Computed values

[r²SCAN+rVV10] Na2Mn2VTe6 (C2/m, monoclinic): plasma frequency = 1.22 eV, root mean square (RMS) electron velocity on the Fermi surface = 1.95 ×10⁵ m/s, ρ0λ product = 71.1 ×10⁻¹⁶ Ω m², minimum plasma energy ħω_p = 0.74 eV, maximum Drude plasma frequency = 1.42 eV, product of bulk resistivity and mean free path (ρ0λ) along the optimal axis = 54.4 ×10⁻¹⁶ Ω m²
[DFT-r2SCAN] HfPtGa2 (Cmcm): plasma frequency = 4.11 eV, root mean square (RMS) electron velocity on the Fermi surface = 5.93 ×10⁵ m/s, ρ0λ product = 18.9 ×10⁻¹⁶ Ω m², minimum plasma energy ħω_p = 3.78 eV, maximum Drude plasma frequency = 4.30 eV, product of bulk resistivity and mean free path (ρ0λ) along the optimal axis = 16.9 ×10⁻¹⁶ Ω m²
[DFT-r2SCAN] Ti4AlPN2 (P-6m2, hexagonal): plasma frequency = 2.87 eV, root mean square (RMS) electron velocity on the Fermi surface = 3.58 ×10⁵ m/s, ρ0λ product = 21.9 ×10⁻¹⁶ Ω m², minimum plasma energy ħω_p = 2.80 eV, maximum Drude plasma frequency = 2.91 eV, product of bulk resistivity and mean free path (ρ0λ) along the optimal axis = 21.7 ×10⁻¹⁶ Ω m²
[DFT-r2SCAN] CeAm4N5 (R-3m, rhombohedral): plasma frequency = 1.65 eV, root mean square (RMS) electron velocity on the Fermi surface = 1.27 ×10⁵ m/s, ρ0λ product = 27.8 ×10⁻¹⁶ Ω m², minimum plasma energy ħω_p = 0.03 eV, maximum Drude plasma frequency = 2.02 eV, product of bulk resistivity and mean free path (ρ0λ) along the optimal axis = 18.5 ×10⁻¹⁶ Ω m²